Computed values

PBE gives substitutional Re (Re$_{\mathrm{Mo}}$) in Mo (x_Re = 6.25%) a N(E) within ~0.4 eV of E$_{F}$ of 0.700 states/eV per atom.
LDA predicts that a sheet of MoSeTe (remark: doubtful) has an electron affinity of 4.19 eV.